| crystal | symmetry | case | method | remark | result |
|---|---|---|---|---|---|
| BaSr3Bi2O | I4mm, tetragonal | absolute temperature 600 K | r2SCAN+rVV10 | - | lattice thermal conductivity (k_L) 1.2 W/m-K; lattice thermal conductivity κ_l in the absence of isotopic disorder 1.2 W/m-K; lattice thermal conductivity including grain-boundary scattering (100 nm grains) 1.0 W/m-K; lattice thermal diffusivity (D_lat) 0.99 mm²/s; constant-volume heat capacity 1.26 MJ/(m³ K); C_v-weighted anharmonic phonon linewidth as % of frequency 6.0 |
| high-temperature monoclinic CrI3 | - | absolute temperature 300 K | r2SCAN+U+rVV10 | - | phonon thermal conductivity along the a axis 3.2 W/m-K; lattice thermal conductivity along the b axis 3.1 W/m-K; κ_L,c 0.97 W/m-K |
| V8N | P4_2/mnm, tetragonal | absolute temperature 600 K | DFT (r2SCAN) | metallic, and in good metals electrons carry most of the heat; the lattice part leaves out scattering by electrons, so may be too high | lattice thermal conductivity (k_L) 19 W/m-K; lattice thermal conductivity κ_l in the absence of isotopic disorder 19 W/m-K; lattice thermal conductivity including grain-boundary scattering (100 nm grains) 14 W/m-K; lattice thermal diffusivity (D_lat) 5.9 mm²/s; constant-volume heat capacity 3.20 MJ/(m³ K); C_v-weighted anharmonic phonon linewidth as % of frequency 0.65 |
| Ba2AlGeP | P21/m | at 300 K | r2SCAN+rVV10 | - | lattice thermal conductivity (k_L) 2.3 W/m-K; lattice thermal conductivity κ_l in the absence of isotopic disorder 2.3 W/m-K; lattice thermal conductivity including grain-boundary scattering (100 nm grains) 1.6 W/m-K; lattice thermal diffusivity (D_lat) 1.9 mm²/s; constant-volume heat capacity 1.20 MJ/(m³ K); C_v-weighted anharmonic phonon linewidth as % of frequency 1.6 |
| BaGaAlS4 | P4/nbm | at 600 K | r2SCAN+rVV10 | - | phonon thermal conductivity along the a axis 1.4 W/m-K; lattice thermal conductivity along the b axis 1.4 W/m-K; κ_L,c 4.0 W/m-K |
| MgAl2S4 | Fd-3m | at 300 K | DFT (r2SCAN) | - | lattice thermal conductivity (k_L) 11 W/m-K; lattice thermal conductivity κ_l in the absence of isotopic disorder 11 W/m-K; lattice thermal conductivity including grain-boundary scattering (100 nm grains) 6.2 W/m-K; lattice thermal diffusivity (D_lat) 5.6 mm²/s; constant-volume heat capacity 1.89 MJ/(m³ K); C_v-weighted anharmonic phonon linewidth as % of frequency 1.4 |
| SbPoCl | P6_3mc, hexagonal | absolute temperature 300 K | r2SCAN+rVV10 | - | phonon thermal conductivity along the a axis 2.1 W/m-K; lattice thermal conductivity along the b axis 2.1 W/m-K; κ_L,c 0.67 W/m-K |
| AgSbTeO6 | P-31c | at 300 K | DFT (r2SCAN) | - | lattice thermal conductivity (k_L) 4.1 W/m-K; lattice thermal conductivity κ_l in the absence of isotopic disorder 4.2 W/m-K; lattice thermal conductivity including grain-boundary scattering (100 nm grains) 3.6 W/m-K; lattice thermal diffusivity (D_lat) 1.8 mm²/s; constant-volume heat capacity 2.24 MJ/(m³ K); C_v-weighted anharmonic phonon linewidth as % of frequency 1.5 |
| ZnSc2S4 | Fd-3m | at 600 K | DFT (r2SCAN) | - | lattice thermal conductivity (k_L) 4.3 W/m-K; lattice thermal conductivity κ_l in the absence of isotopic disorder 4.3 W/m-K; lattice thermal conductivity including grain-boundary scattering (100 nm grains) 2.7 W/m-K; lattice thermal diffusivity (D_lat) 2.2 mm²/s; constant-volume heat capacity 1.96 MJ/(m³ K); C_v-weighted anharmonic phonon linewidth as % of frequency 3.4 |
| Fe3VSe4 | P-4, tetragonal | absolute temperature 300 K | DFT (r2SCAN) | - | lattice thermal conductivity (k_L) 5.8 W/m-K; lattice thermal conductivity κ_l in the absence of isotopic disorder 5.9 W/m-K; lattice thermal conductivity including grain-boundary scattering (100 nm grains) 3.0 W/m-K; lattice thermal diffusivity (D_lat) 3.3 mm²/s; constant-volume heat capacity 1.76 MJ/(m³ K); C_v-weighted anharmonic phonon linewidth as % of frequency 0.91 |
| BaNiCr2O8 | R-3, rhombohedral | absolute temperature 600 K | r2SCAN+U | - | lattice thermal conductivity (k_L) 1.5 W/m-K; lattice thermal conductivity κ_l in the absence of isotopic disorder 1.5 W/m-K; lattice thermal conductivity including grain-boundary scattering (100 nm grains) 1.3 W/m-K; lattice thermal diffusivity (D_lat) 0.53 mm²/s; constant-volume heat capacity 2.83 MJ/(m³ K); C_v-weighted anharmonic phonon linewidth as % of frequency 4.8 |
| TlRe3Se4Cl2 | P-1, triclinic | absolute temperature 600 K | r2SCAN+rVV10 | - | lattice thermal conductivity (k_L) 0.33 W/m-K; lattice thermal conductivity κ_l in the absence of isotopic disorder 0.34 W/m-K; lattice thermal conductivity including grain-boundary scattering (100 nm grains) 0.31 W/m-K; lattice thermal diffusivity (D_lat) 0.19 mm²/s; constant-volume heat capacity 1.72 MJ/(m³ K); C_v-weighted anharmonic phonon linewidth as % of frequency 5.0 |
| CsPdF3 | Pm-3m | at 300 K | DFT (r2SCAN) | - | lattice thermal conductivity (k_L) 3.2 W/m-K; lattice thermal conductivity κ_l in the absence of isotopic disorder 3.2 W/m-K; lattice thermal conductivity including grain-boundary scattering (100 nm grains) 2.7 W/m-K; lattice thermal diffusivity (D_lat) 1.4 mm²/s; constant-volume heat capacity 2.28 MJ/(m³ K); C_v-weighted anharmonic phonon linewidth as % of frequency 3.1 |
| Tl2ZrS3 | P21/m | at 300 K | r2SCAN+rVV10 | - | phonon thermal conductivity along the a axis 0.62 W/m-K; lattice thermal conductivity along the b axis 1.8 W/m-K; κ_L,c 0.55 W/m-K |
| alpha-LiSiON | - | absolute temperature 600 K | DFT (r2SCAN) | - | phonon thermal conductivity along the a axis 11 W/m-K; lattice thermal conductivity along the b axis 5.9 W/m-K; κ_L,c 13 W/m-K |
| Ca4Hf4O11 | Pm | at 300 K | DFT (r2SCAN) | - | lattice thermal conductivity (k_L) 3.4 W/m-K; lattice thermal conductivity κ_l in the absence of isotopic disorder 3.4 W/m-K; lattice thermal conductivity including grain-boundary scattering (100 nm grains) 2.5 W/m-K; lattice thermal diffusivity (D_lat) 1.4 mm²/s; constant-volume heat capacity 2.52 MJ/(m³ K); C_v-weighted anharmonic phonon linewidth as % of frequency 2.9 |